1. C<sub>6</sub>Mo<sub>2</sub>Ti<sub>3</sub>W in C2/m, No. 12: r2SCAN volume per atom 10.2 A^3/atom